Within HSE06 on r2SCAN geometries, an O atom (bonded to 1 Ga and 2 Zn at 1.82 to 1.98 Å) in a-In–Ga–Zn–O with cation ratio In:Ga:Zn = 2:3:1 (non-defective cell, melt-quench realization 5) (remark: such values missed their lab check; a learned potential made the glass) is found to have a NQCC C_Q for ¹⁷O of 5.60 MHz.

Within LAK on r2SCAN geometries, an O atom (bonded to 3 In; 2.67 Å from the defect) at an O vacancy (charge 0; the missing O was bonded to 3 In; nearest metals In at 1.9 Å, In at 2.0 Å, In at 2.3 Å, In at 2.5 Å and In at 3.4 Å) in amorphous In2O3 (remark: such values missed their lab check; a learned potential made the glass; it may ionize in a larger cell; includes a lasting rearrangement of the glass) is found to have a NQCC C_Q for ¹⁷O of 5.32 MHz.

An O atom (bonded to 3 In and 1 Ga; 3.68 Å from the defect) at interstitial H (charge -1; as a hydroxyl; nearest metals Ga at 2.4 Å, In at 2.8 Å, In at 3.0 Å, In at 3.2 Å and Ga at 3.2 Å) in amorphous In-Ga-Zn oxide (In:Ga:Zn = 3:2:1) was studied in LAK on r2SCAN geometries (remark: such values missed their lab check; a learned potential made the glass; it may ionize in a larger cell; metals trap two of the electrons, and in HSE06 such forms are almost never as stable as charge +1; includes a lasting rearrangement of the glass), where its NQCC C_Q for ¹⁷O equals 2.12 MHz.

An O atom (bonded to 1 In, 1 Ga and 2 Zn; 3.31 Å from the defect) at interstitial H (charge -1; as a hydroxyl; nearest metals Ga at 2.5 Å, In at 2.7 Å, In at 3.0 Å, Ga at 3.1 Å and Zn at 3.1 Å) in a-In–Ga–Zn–O with cation ratio In:Ga:Zn = 1:2:1 was studied in DFT-r2SCAN (remark: such values missed their lab check; a learned potential made the glass; it may ionize in a larger cell; metals trap two of the electrons, and in HSE06 such forms are almost never as stable as charge +1), where its NQCC C_Q for ¹⁷O equals -0.87 MHz and its asymmetry parameter of the nuclear quadrupole interaction equals 0.73.

An O atom (bonded to 1 In and 2 Ga; 3.68 Å from the defect) at interstitial H (charge -1; as a hydroxyl; nearest metals Ga at 2.2 Å, Ga at 2.7 Å, Ga at 2.7 Å, Ga at 2.8 Å and In at 3.0 Å) in a-In–Ga–Zn–O with cation ratio In:Ga:Zn = 1:4:1 was studied in HSE06 on r2SCAN geometries (remark: such values missed their lab check; a learned potential made the glass; metals trap two of the electrons, and in HSE06 such forms are almost never as stable as charge +1; includes a lasting rearrangement of the glass), where its NQCC C_Q for ¹⁷O equals 5.45 MHz.

An O atom (bonded to 2 In and 1 Zn; 3.09 Å from the defect) at an O vacancy (charge 0; the missing O was bonded to 2 In and 1 Ga; nearest metals In at 1.6 Å, Ga at 1.7 Å, In at 2.4 Å, Zn at 3.3 Å and In at 3.6 Å) in amorphous In-Ga-Zn oxide (In:Ga:Zn = 5:1:6) was studied in LAK on r2SCAN geometries (remark: such values missed their lab check; a learned potential made the glass; it may ionize in a larger cell), where its NQCC C_Q for ¹⁷O equals 5.85 MHz.

An O atom (bonded to 3 Ga; 3.29 Å from the defect) at an O vacancy holding one H (charge -1; as H on metal; the missing O was bonded to 3 Ga; nearest metals Ga at 1.8 Å, Ga at 1.8 Å, Ga at 2.0 Å, Ga at 3.3 Å and Ga at 3.6 Å) in a-InGaO (In:Ga = 1:5) was studied in HSE06 on r2SCAN geometries (remark: such values missed their lab check; a learned potential made the glass; metals trap two of the electrons, and in HSE06 such forms are almost never as stable as charge +1), where its NQCC C_Q for ¹⁷O equals 4.36 MHz.

Within HSE06 on r2SCAN geometries, an O atom (bonded to 3 Ga; 3.46 Å from the defect) at an O vacancy with one H 2.6 Å away (charge -1; as H on metal; the missing O was bonded to 4 Ga; the metals nearest to the vacant site are Ga at 1.5 Å, Ga at 1.8 Å, Ga at 2.3 Å, Ga at 2.3 Å and Ga at 3.3 Å) in amorphous Ga2O3 (remark: such values missed their lab check; a learned potential made the glass; metals trap two of the electrons) is found to have a NQCC C_Q for ¹⁷O of 5.67 MHz.

Within DFT-r2SCAN, an O atom (bonded to 3 Zn; 2.73 Å from the defect) at an O vacancy with one H 2.6 Å away (charge -1; as H on metal; the missing O was bonded to 1 Ga and 2 Zn; the metals nearest to the vacant site are Zn at 1.4 Å, Zn at 1.5 Å, Zn at 1.8 Å, Ga at 2.5 Å and Zn at 2.9 Å) in a-GaZnO (Ga:Zn = 1:5) (remark: such values missed their lab check; a learned potential made the glass; it may ionize in a larger cell; metals trap two of the electrons, and in HSE06 such forms are almost never as stable as charge +1) is found to have a NQCC C_Q for ¹⁷O of 5.57 MHz and an asymmetry parameter of the nuclear quadrupole interaction of 0.44.

An O atom (bonded to 2 Ga and 1 Zn at 1.82 to 2.20 Å) in a-GaZnO (Ga:Zn = 2:1) (non-defective cell, melt-quench realization 3) was studied in DFT-r2SCAN (remark: such values missed their lab check; a learned potential made the glass), where its NQCC C_Q for ¹⁷O equals 4.43 MHz and its asymmetry parameter of the nuclear quadrupole interaction equals 0.84.

An O atom (neighbours Ga at 1.83 Å (which has 4 O), Ga at 1.87 Å (4 O), Ga at 2.18 Å (6 O); 2.01 Å from the defect) at an O vacancy (charge +2; the missing O was bonded to 2 Ga and 1 Zn; nearest metals Zn at 1.6 Å, Ga at 2.2 Å, Ga at 2.6 Å, Zn at 3.2 Å and Ga at 3.3 Å) in amorphous Ga-Zn oxide (Ga:Zn = 1:1) was studied in HSE06 on r2SCAN geometries (remark: such values missed their lab check; a learned potential made the glass; includes a lasting rearrangement of the glass), where its NQCC C_Q for ¹⁷O equals 5.05 MHz and its asymmetry parameter of the nuclear quadrupole interaction equals 0.76.

Within DFT-r2SCAN, an O atom (neighbours Ga at 1.82 Å (which has 4 O), Ga at 1.87 Å (4 O), In at 2.15 Å (5 O); 2.58 Å from the defect) at an O vacancy holding one H (charge +1; as H on metal; the missing O was bonded to 2 In and 2 Ga; nearest metals Ga at 1.9 Å, In at 2.1 Å, In at 2.3 Å, Ga at 2.5 Å and Ga at 3.7 Å) in amorphous In-Ga oxide (In:Ga = 1:2) (remark: such values missed their lab check; a learned potential made the glass; the structure isn't a minimum in HSE06) is found to have a NQCC C_Q for ¹⁷O of 5.64 MHz and an asymmetry parameter of the nuclear quadrupole interaction of 0.35.